Computed values

## Mg3Cd3Zn2Se8 (P-4), indium on the cadmium site (site 2 of 2), 1 in 6
HSE06 hybrid DFT results
remark: doubtful: it includes the strain energy of another functional's geometry
substitution energy E_sub: 1.28 eV

## ThRh2B2C (I4/mmm), gallium on the boron site, 1 in 10
r2SCAN+rVV10 results
remark: doubtful: it includes the strain energy of another functional's geometry
substitution energy E_sub: 1.76 eV

## NbAu3 (P4/mmm)
HSE06 hybrid DFT results
DOS within ~0.4 eV of E_F: 0.451 states/eV per atom

## NiAgCu3(11-20) surface (R3m), 5.2 Å film
r2SCAN+rVV10 results
remark: doubtful: it includes the strain energy of another functional's geometry
surface formation energy: 1.82 J m-2

## HfSbTe4 (C2/m)
vdW-DF3-opt2 results
remark: doubtful: it includes the strain energy of another functional's geometry
formation energy per atom: -0.42 eV/atom

## MgZn6Se5Te2 (R3m), neutral vacant selenium site (site 3 of 5), 42-atom cell, from the pure elements
r2SCAN meta-GGA results
defect formation energy: 4.07 eV

## Fe7Ni (P4/mmm), Co substituting for Ni, 1 in 4
r2SCAN meta-GGA results
remark: doubtful: it includes the strain energy of another functional's geometry
substitution energy E_sub: 0.44 eV

## MgAgSn (I4/mmm)
HSE06 hybrid DFT results
DOS within ~0.4 eV of E_F: 0.303 states/eV per atom

## BaSrSnGeN4 (I-4)
DFT (PBEsol) results
static dielectric constant ε_0: 18.5

## Hf2Zr4Nb2CN7 (C2/m), close pair
SevenNet-0 (machine-learned potential) results
pair interaction energy (negative = attractive): 0.042 eV

## Sr2CdSb2(010) surface (Cmc2_1), 8.8 Å film
HSE06 hybrid DFT results
valence band maximum below the vacuum level: 3.24 eV

## Sc5GaTe4 (I4/m), (100) surface, 9.1 Å film
HSE06 hybrid DFT results
DOS within ~0.2 eV of E_F: 0.518 states/eV per atom

## Hf3Cu4SiGe (P-6)
DFT (PBEsol) results
DOS within ~0.4 eV of E_F: 0.338 states/eV per atom
mixing energy relative to Hf3Cu4Si2 and Hf3Cu4Ge2 in the P-62m structure: -1.034 meV per atom

## CuAl2AsSe2 (I-4m2)
evGW0@r2SCAN results
calculated largest energy gap near the Fermi level: 1.409 eV
calculated E_gap (HOMO-LUMO): 1.409 eV

## Sc5MoN6(010) surface (C2/m), 14.0 Å film
PET-OMat-S (machine-learned potential) results
surface formation energy: 2.09 J m-2

## ScZrTi2P2(100) surface (I4mm), 3.7 Å film
r2SCAN meta-GGA results
DOS within ~0.2 eV of E_F: 1.575 states/eV per atom